Benchmark for CuF2·2H2O (C2/m)

Density
- lab: 2.934 g/cm³
- calculated, r2SCAN+U+rVV10: 3.17 g/cm³
- calculated, r2SCAN+rVV10: 3.15 g/cm³

Formation energy
- lab: -274.5 kcal/mol for CuF2(H2O)2, or -1.323 eV/atom (formation enthalpy, 298 K)
- lab: -1148 kJ/mol for CuF2(H2O)2, or -1.322 eV/atom (formation enthalpy, 298 K)
- lab: -1169 kJ/mol for CuF2(H2O)2, or -1.346 eV/atom (formation enthalpy, monoclinic)
- lab: -1158.5 kJ/mol for CuF2(H2O)2, or -1.3341 eV/atom (formation enthalpy, single crystal, 298.15 K)
- calculated, r2SCAN+rVV10: -1.355 eV/atom
- calculated, r2SCAN+U+rVV10: -1.375 eV/atom

Curie-Weiss temperature
- lab: -37 K
- calculated, r2SCAN+U+rVV10: -27 K

Néel temperature
- lab: 10.92 K (fluorine NMR)
- calculated, r2SCAN+U+rVV10: 15 K